When monoclinic Sn₂Bi₂Te₅ (tin bismuth telluride) [Cm] is calculated with HSE, the atomic volume is 35.2 Å³ per atom. When rhombohedral CdSiF₆ [R-3] ((10-10) biaxial strain, ε = +2%) is calculated with DFT-LDA, the atomic volume is 11.6 Å³ per atom. We ran SevenNet-l3i5 (machine-learned potential) on KZn2BO3Cl2 [R32] (+0.75% biaxial strain in the (0001) plane) and found that its atomic volume is 21.8 Å³ per atom. When hexagonal Nb₂AuC (niobium gold carbide) [P6₃/mmc] is calculated with GGA-PBEsol, the atomic volume is 14.6 Å³ per atom.